Simulation summary

According to rigid-ion Morse (force field), Ba2SrTi3O9 (barium strontium titanium oxide) in Cmmm (+1% biaxial strain parallel to (001)) has a strain-induced change in total energy of 1.674 meV/atom and an avg. in-plane stress (+ = tension) of 2.113 GPa. At the DFT (PBEsol) level, MgHg4S5 in I-4 (+3% uniaxial strain along [110], other dimensions held) (remark: doubtful: the gap is so narrow that the bands may be crossed or inverted) shows a computed energy band gap of 0.09 eV.